Calculated properties

Q: What does r2SCAN+rVV10 give for the etch step (*Si)(*SiF)2SiF + H2O(g) + H2O(g) → (*Si)(*SiF)2Si(OH) + HF(g) + H2O(g) (H2O replacing F, with a second H2O as the proton's relay) on Si(110), with one F on each top Si atom (1.25 nm² cell) (remark: its k-points omit Γ, so the gap may be too wide)?
A: The highest occupied level of the slab (before the step, relative to vacuum) is -7.02 eV, the lowest unoccupied level of the slab (before the step, relative to vacuum) is -5.02 eV and the highest occupied level of the slab (after the step, with any gaseous product gone, relative to vacuum) is -6.89 eV.